Simulation summary

Formula	Space group	Case	Method	Remark	Result
Ga1 Sb1 Se4 Sn1	-	2D sheet	PBE	doubtful	ionization energy 4.9 eV
ordered Ge₀.₁₂₅Si₀.₈₇₅C	P3m1, no. 156	ε_[0001] = -1.5%, uniaxial	PBE+D3(BJ)	-	computed smallest direct gap 3.315 eV